Simulation summary

OFR2 predicts that the gold indium palladium antimonide Au2InPdSb2 in R3m, rhombohedral has a density of states within about 0.2 eV of the Fermi level of 0.491 states/eV per atom.